First-principles data

formula & symmetry & system & method & remark & result & measured \\
\hline
CoNiAs2 (cobalt nickel arsenide) & P-3m1, #164 & [11-20] axis strained uniaxially by -0.8% & DFT-PBE & - & lowest optical phonon at the zone centre (negative if imaginary) 114.4 cm⁻¹ & - \\
intermetallic Mn2Fe2PtNi5 & P4mm, #99 & [001] axis strained uniaxially by +0.5% & DFT-PBEsol & - & net magnetic moment 1.6 μB/atom & - \\
PtPd3 & P-6m2 & at 2 GPa & PET-OMat-S (machine-learned potential) & - & volume 15 Å³/atom & - \\
TaNiSi (tantalum nickel silicide) & F-43m, #216 & - & MS2 & - & density of states within about 0.2 eV of the Fermi level 0.686 states/eV per atom; mean Fermi velocity 3.991 10⁵ m/s & - \\
PdNi3Si2 & P-3m1 & at 4.5 GPa & DFT-PBEsol & - & volume 11 Å³/atom & - \\
VSn2S4Se2 & - & 2D sheet & DFT-r2SCAN & doubtful & electron affinity 6.0 eV & - \\
rock salt BiLu & Fm-3m, #225 & - & PBEsol+D3(BJ) & - & density of states within about 0.2 eV of the Fermi level 0.152 states/eV per atom; mean Fermi velocity 8.071 10⁵ m/s & - \\
HgMg2O3 (mercury magnesium oxide) & Cm, #8 & - & DFT-PBE & - & mean distance from the Mg site to its 4 nearest neighbours 2.006 Å & - \\
Zn6Cd2S7Se & P3m1, #156 & +1.6% equibiaxial strain in (0001), other strain components zero & Stillinger-Weber (force field) & - & energy relative to the unstrained cell 6.485 meV/atom; mean in-plane stress, positive in tension 2.989 GPa & - \\
ordered GeS0.25Se0.75 & Pmm2, #25 & - & DFT-r2SCAN & - & theoretical smallest direct gap 0.836 eV & - \\
Ta3NiAl2B (tantalum nickel aluminum boride) & Fd-3m, #227 & - & DFT-PBE & - & net magnetic moment 0.0 μB/atom & - \\
PbTiSb2 & R3m & -3.6% uniaxial strain along [0001] & DFT-PBE & - & volume 36 Å³/atom & - \\
Sb4S3Te3 & C2/m & - & PBE+D3(BJ) & - & lattice constant a 20.13 Å; lattice constant b 4.073 Å; lattice constant c 6.906 Å; density 5.683 g/cm³; mean distance to the nearest neighbour 2.770 Å; β of the conventional cell 94.47 ° & - \\
cubic PbBaO3 & Pm-3m, #221 & - & DFT-PBE & - & density 7.957 g/cm³; mean distance to the nearest neighbour 2.351 Å; lattice constant a 4.343 Å; mean distance from the Pb site to its 6 nearest neighbours 2.171 Å & density = 8.3 g/cm³ (perovskite), a = 4.273 Å (cubic perovskite) \\
CdSnSSe & R3m, #160 & - & DFT (LDA) & - & volume 23 Å³/atom & - \\
SiO2 & Pna2_1, #33 & [001] axis strained uniaxially by +0.8% & MACE-MPA-0 (machine-learned potential) & - & energy relative to the unstrained cell 0.197 meV/atom; uniaxial stress, positive in tension 0.496 GPa & - \\
PbCdSeTe & P3m1, #156 & with the lattice vectors of CdHgSeTe & DFT-r2SCAN & doubtful: the gap is so narrow that the bands may be crossed or inverted & theoretical smallest direct gap 1.312 eV & - \\
CaTi4S8 (calcium titanium sulfide) & R-3m, #166 & - & DFT-PBE & - & lattice constant a 6.861 Å; lattice constant c 20.41 Å; density 2.922 g/cm³; mean distance to the nearest neighbour 2.463 Å & - \\
PtNi3GeSi3 & Pm & -1.5% uniaxial strain along [100] & DFT-PBEsol & doubtful & energy relative to the unstrained cell 1.994 meV/atom & - \\
Se & C2/m, #12 & - & DFT (LDA) & doubtful & density of states within about 0.2 eV of the Fermi level 0.237 states/eV per atom & - \\
intermetallic NiRhCo2 & P3m1, #156 & - & DFT-PBE & - & density of states within about 0.2 eV of the Fermi level 1.108 states/eV per atom; mean Fermi velocity 2.876 10⁵ m/s; spin polarisation near the Fermi level -34.98 %; largest spin moment on one atom 1.753 μB & - \\
ordered Sc2Se0.5Te2.5 & Cm, #8 & - & rev-vdW-DF2 & - & mean electron effective mass 0.50 m_e & - \\
MgV2O6 & C2/m & at 2.5 GPa & DFT-PBE & - & longest distance from V to its first shell of neighbours 2.140 Å; change in volume -5.970 % & - \\
PtIrP2F2 & P3m1, #156 & at a pressure of 1.5 GPa & rev-vdW-DF2 & - & lattice constant a 3.383 Å; lattice constant c 9.667 Å; density 8.445 g/cm³; mean distance to the nearest neighbour 2.301 Å & - \\
TiHfSrSnO6 & F-43m, #216 & - & DFT-PBE & - & density 6.662 g/cm³; mean distance to the nearest neighbour 2.157 Å; lattice constant a 8.078 Å; mean distance from the Sn site to its 12 nearest neighbours 2.856 Å & - \\
NiAs-type MgTe & - & - & DFT (LDA) & - & theoretical smallest direct gap 1.951 eV & MgTe (zincblende, F-43m): band gap = 3.4 eV (direct, low temperature) \\
CdS & P63mc & on the lattice of CdSe & DFT-PBE & - & bulk modulus 27 GPa & unstrained CdS (greenockite, P63mc): bulk modulus = 60.7 GPa (single crystal, 298 K, adiabatic, constant electric field) \\
CoScBO4 & Pmc2_1, #26 & - & PBE+U & - & largest spin moment on one atom 2.730 μB & - \\
Pb2Si4CGe5 & P3m1, #156 & - & PET-OMat-S (machine-learned potential) & - & formation energy 0.4 eV/atom & - \\
TaCrN2 & P-6 & - & SevenNet-0 (machine-learned potential) & - & lowest optical phonon at the zone centre (negative if imaginary) 59.98 cm⁻¹ & - \\
ZnSiO3 & Cm, #8 & [001] axis strained uniaxially by +1% & DFT-r2SCAN & - & theoretical band gap 1.7 eV & - \\
NbVO5 (niobium vanadium oxide) & Cm, #8 & at a pressure of 16 GPa & DFT-PBE & - & mean electron effective mass 1.16 m_e & - \\